Calculated properties

Within r²SCAN, an O atom (bonded to 1 In and 2 Ga; 3.85 Å from the defect) at interstitial H (charge -1; as H on metal; nearest metals In at 1.7 Å, Zn at 3.0 Å, Ga at 3.2 Å, Zn at 3.4 Å and Zn at 3.5 Å) in a-InGaZnO4 model prepared by cooling at 270 K/ps (remark: not checked against measurements; a learned potential made the glass; usually not the lowest form at this charge; without the cell's charged background, about 0.2 eV higher per unit of positive charge; with the core hole its sign may differ) is found to have an initial-state O 1s core-level binding energy shift relative to the O average in the defect-free film of 0.65 eV and an initial-state O 1s core-level binding energy shift relative to the same atom in the defect-free structure of -0.03 eV. Within r2SCAN on HSE06 geometries, the Co_{Ga} defect in monoclinic Ga2O3 (charge -1, spin 3/2, on the Ga site with 6 O at a mean 2.00 Å, about Cs symmetry, nucleus: Ga with 6 O at 1.89 to 2.12 Å, 3.02 Å from the atom with the most spin, mean of 2 alike) is found to have a ⁶⁹Ga quadrupole coupling constant of -7.06 MHz and a net unpaired spin inside the atomic Voronoi polyhedron of -0.001 electrons. The Co_{Cu} defect in khatyrkite (CuAl2) was studied in PBEsol (remark: not checked against measurements), where its ΔEf at a hydrostatic volume change ΔV/V0 = -1.5% equals -38 meV, its ΔEf at a hydrostatic volume change ΔV/V0 = +1.5% equals 37 meV, its formation energy shift under -2% in-plane biaxial strain on (001) equals -48 meV, its formation energy shift under +2% in-plane biaxial strain on (001) equals 26 meV, its ΔE^f (σ ∥ [100], ε = -1%) equals -7 meV and its ΔE^f (σ ∥ [100], ε = +1%) equals 5 meV. interstitial H in amorphous In-Ga-Zn-O with an In:Ga:Zn atomic ratio of 3:2:1 (model 2 (174 atoms/cell)) was studied in r2SCAN + transition-state theory (remark: a learned potential made the glass; not checked against measurements), where its H/D diffusivity ratio, DH/DD, at 100 °C equals 2.8, its H/D diffusivity ratio, DH/DD, at 200 °C equals 2.2, its H/D diffusivity ratio, DH/DD, at 300 °C equals 1.9 and its H/D diffusivity ratio, DH/DD, at 400 °C equals 1.8.